DFT results

With r²SCAN, we obtain for Ba2SrAl2N4 (space group C2/c, #15) a heat of formation of -1.09 eV per atom.

Calculations on SrRhAl (space group Imma, #74) with r²SCAN yield a heat of formation of -0.47 eV per atom.